DFT results

Calculations on intermetallic Sc4Hf2TlIn (P4/mmm, no. 123) ((1+1) SL) with DFT (r2SCAN) yield a DOS near EF (about ±0.4 eV) of 0.931 states/eV per atom.

Calculations on Hf2Ru2SiGe (P-6m2, no. 187) ((1+1) SL) with AM05 yield a DOS near EF (about ±0.4 eV) of 0.661 states/eV per atom.